{"compound": "clean (100) surface of aluminum", "system": "one impact of a neutral 25 eV Ar atom, 0° off normal, aimed 0.1 Å from the uppermost Al, initial line of flight 0.10 Å from top Al and 1.90 Å from Al at depth 2.1 Å, T_sub = 0 K, at the time step with the largest force on the projectile", "method": "RPBE on r2SCAN geometries", "remark": "not checked against measurements; one trajectory, not a mean", "potential energy change ΔE_pot from the resting slab and far-off projectile [eV]": 11.61}
{"compound": "Si–H- and NH-bearing β-Si3N4(0001) (6.0 and 6.0 per nm² respectively)", "system": "one impact of a neutral 50 eV Ar atom, impinging normally, impact parameters 0.10 Å (H, 0.6 Å above the top) and 0.53 Å (N, 0.2 Å below the top), slab 0 K, at the peak-force instant for the projectile", "method": "PBEsol on r2SCAN geometries", "remark": "not checked against measurements; one trajectory, not a mean", "potential energy change ΔE_pot from the resting slab and far-off projectile [eV]": 10.62}
{"compound": "Si(100)-2×1 fully covered by F-Si-Si-F dimers", "system": "one impact of a neutral 25 eV H atom, incident along the surface normal, aim point 0.1 Å from the topmost Si, trajectory 0.59 Å from F (1.5 Å above the top) and 0.10 Å from a top Si, T = 0 K, at peak force on the projectile", "method": "RPBE on r2SCAN geometries", "remark": "not checked against measurements; the pseudopotentials make the closest collision's repulsion too low; one trajectory, not a mean", "potential energy change ΔE_pot from the resting slab and far-off projectile [eV]": 18.84}
{"compound": "W(110) surface, bare before 14.2 F per nm² were added", "system": "one impact of a neutral 25 eV Ar atom, θ = 0°, impact point 0.1 Å from the topmost atom, F, trajectory 0.08 Å from F sitting 1.6 Å above the top and 1.37 Å from top-level W, T = 0 K, at the instant of maximum force on the projectile", "method": "PBEsol on r2SCAN geometries", "remark": "not checked against measurements; one trajectory, not a mean", "potential energy change ΔE_pot from the resting slab and far-off projectile [eV]": 10.24}
{"compound": "p(2×1)-O/Mo(110) with O at 0.5 ML in 3-fold hollow sites", "system": "one impact of a neutral 25 eV Xe atom, incident along the normal, on a line that passes 0.97 Å from Mo 0.1 Å below the top and 1.70 Å from Mo at the top, slab at 0 K, at the moment of the greatest force on the projectile", "method": "RPBE on r2SCAN geometries", "remark": "not checked against measurements; one trajectory, not a mean", "potential energy change ΔE_pot from the resting slab and far-off projectile [eV]": 11.82}
{"compound": "monolayer of WS2", "system": "one impact of a neutral 15 eV Ar atom, incident along the normal, on a line that passes 0.49 Å from S at the top and 1.42 Å from W 1.6 Å below the top, slab at 0 K, at the moment of the greatest force on the projectile", "method": "r2SCAN", "remark": "not checked against measurements; one trajectory, not a mean", "potential energy change ΔE_pot from the resting slab and far-off projectile [eV]": 7.35}
{"compound": "amorphous Al2O3 with fluorine, reconstructed", "system": "one impact of a neutral 25 eV Ar atom, θ = 0°, impact point 0.1 Å from the topmost atom, F, trajectory 0.07 Å from F sitting 1.3 Å above the top and 0.98 Å from top-level Al, T = 0 K, at the instant of maximum force on the projectile", "method": "PBEsol on r2SCAN geometries", "remark": "not checked against measurements; one trajectory, not a mean; a learned potential made the glass", "potential energy change ΔE_pot from the resting slab and far-off projectile [eV]": 9.56}
{"compound": "free monolayer of h-BN", "system": "one impact of a neutral 50 eV Ar atom, incident along the normal, aimed at a point 0.1 Å from the highest B atom, on a line that passes 0.10 Å from B at the top and 1.38 Å from N at the top, slab at 0 K, at the moment of the greatest force on the projectile", "method": "RPBE on r2SCAN geometries", "remark": "not checked against measurements; one trajectory, not a mean", "potential energy change ΔE_pot from the resting slab and far-off projectile [eV]": 22.21}